crystal, theory, remark, result
Fm-3m LaMg3(110) on R-3m Sb2Te3(0001), r2SCAN+rVV10, this method failed a lab check: work of separation, work of separation 1.35 J/m²
I-42d AgAlS2(110) on Cmcm InBr(111), r2SCAN+rVV10, -, work of separation 0.62 J/m²; shortest distance across 2.42 Å; interface dipole 0.95 eV
ErMg (110) [Pm-3m] on Bi3Se4 (0001) [R-3m], r2SCAN+rVV10, -, work of separation 2.65 J/m²; shortest distance across 2.52 Å; contact potential -0.90 eV
P6/mmm ZrB2(11-20) on I-42m Ag2BaGeS4(100), r2SCAN+rVV10, this method failed a lab check: work of separation, work of separation 2.00 J/m²